At the DFT-PBEsol level, the band of the antisymmetric deformation of SiH3 bonded to Ge (4 modes per cell) at the reacting site after the step Si2H6(g) → SiH3* + SiH3* (at the two atoms of one dimer (bare Ge and bare Ge)) on otherwise H-covered Si(001)-2×1 (2.4 nm² cell) (remark: the product may have lower forms) shows an intensity-weighted harmonic frequency ΣI_iω_i/ΣI_i of 887 cm^-1.